Calculated properties

crystal	case	functional	remark	solute-induced increase in specific grain boundary resistance [fΩ m²]	resistance-area product [fΩ m²]	mean probability of electron backscattering at the interface [%]	conductance per area from the Landauer formula [×10¹⁵ S/m²]
cobalt at the Σ3 (111) coherent twin boundary with a [1$\bar{1}$0] tilt axis in fcc iridium	replacing Ir, 3.12 solute atoms per nm²	PBEsol + Landauer transport	the same calculation in r2SCAN missed its lab check on pure metals' clean boundaries; what a magnetic solute adds depends strongly on the functional; may not be converged	0.0987	0.195	27.2	1.394